First-principles data

N on Ge's site with added H near the interface of pseudomorphic Si0.5Ge0.5 on Si(001), depth in Si0.5Ge0.5 = 3.1 Å, relative to interface 1
functional: HSE06 hybrid DFT
remark: one site in one model; shallow levels aren't counted; the passivant doesn't stay bonded at the defect
most stable defect charge state with the Fermi energy at the valence-band maximum of Si0.5Ge0.5: 0.00 e
stable charge q at the Si0.5Ge0.5 conduction-band edge Fermi level position: -1 e